Computed values

formula & symmetry & theory & density of states within about 0.4 eV of the Fermi level [states/eV per atom] & highest zone-centre vibration of the computed cell [cm⁻¹] & energy of mixing from YTe2 and YSe2 in the P4/nmm structure [meV/atom] \\
\hline
ordered YTe$_{0.5}$Se$_{1.5}$ & P$\bar{4}$m2 & DFT (r2SCAN) & 0.159 & 200.0 & 10.93 \\